First-principles data

LiLaSrSSe₂ (space group Cmcm); PBEsol; maximum phonon frequency at Γ (simulation cell) 418.6 cm^-1
AlIn₂N₃ (space group Pm); r2SCAN; maximum phonon frequency at Γ (simulation cell) 695.2 cm^-1